Computed values

Calculations on Y2Mg3P4 [P2/m] with r2SCAN yield a formation energy per atom of -1.23 eV/atom. Calculations on monoclinic BiRuO3F2 [C2/c, #15] with r2SCAN yield a formation energy per atom of -1.48 eV/atom. Calculations on beta-vanadyl phosphate with r2SCAN yield a formation energy per atom of -2.43 eV/atom. In experiments on VO(PO4) (phase not stated), the formation enthalpy is -1658.5 kJ/mol (298 K). Calculations on monoclinic ordered MgTe0.8S0.2 [P21/m, #11] with r2SCAN+rVV10 yield a formation energy per atom of -1.09 eV/atom.